alpha-zirconium diiodide in #11, nanosheet, 2 layers / LDA / electron affinity: 3.88 eV
Pt3TeS4Se, nanosheet / PBEsol (remark: doubtful) / electron affinity: 3.99 eV